DFT results

Cs$_2$Pb$_2$Br$_3$Cl$_3$ (Fmmm) | DFT (LDA) (remark: doubtful: it includes the strain energy of another functional's geometry) | alloy formation enthalpy from the Pm-3m parent compounds CsPbBr$_3$ and CsPbCl$_3$: 1.881 meV per atom
CsPbBrCl$_2$ (P4/mmm) | PET-OMAD-S (machine-learned potential) (remark: doubtful: the cell and its end members may not have kept one structure) | alloy formation enthalpy from the Pm-3m parent compounds CsPbBr$_3$ and CsPbCl$_3$: 1.775 meV per atom
Cs$_2$Pb$_2$Br$_5$Cl (I4/mmm) | PBE+D3(BJ) (remark: doubtful: it includes the strain energy of another functional's geometry) | alloy formation enthalpy from the Pm-3m parent compounds CsPbBr$_3$ and CsPbCl$_3$: 1.412 meV per atom
Cs$_2$Pb$_2$BrCl$_5$ (I4/mmm) | MACE-MPA-0+D3(BJ) (machine-learned potential) (remark: doubtful: the cell and its end members may not have kept one structure) | alloy formation enthalpy from the Pm-3m parent compounds CsPbBr$_3$ and CsPbCl$_3$: 0.958 meV per atom